Calculated properties

- monoclinic ordered Ga0.25Al0.75N (Cm): r2SCAN shear modulus 127 GPa, Young's modulus 317 GPa